Compound, Symmetry, Method, Remark, "Energy of mixing ΔE_mix (reference states: Nb₃B₂ and Hf₃B₂, both in space group P4/mbm) [meV atom⁻¹]"
Hf5NbB4, P4/m, SCAN, doubtful: it includes the strain energy of another functional's geometry, -14.61